Crystal, System, Theory, Remark, Mean energy of the minority-spin Ce f level in the conduction band (above the valence band edge) [eV], Bottom of the minority-spin Ce f level in the conduction band (above the valence band edge) [eV], Top of the minority-spin Ce f level in the conduction band (above the valence band edge) [eV], Filling of the minority-spin Ce f level in the conduction band [%], Share on Ce of the minority-spin Ce f level in the conduction band [%]
MgZnO2 (Pmc21) with Ce on 3.12% of the Mg sites (6.6×10²⁰ cm⁻³), "ordered alloy, periodic array of neutral dopants, at the undoped r2SCAN lattice, no spin-orbit coupling", TASK on r2SCAN geometries, not checked against measurements, 5.89, 5.50, 6.70, 0.0, 82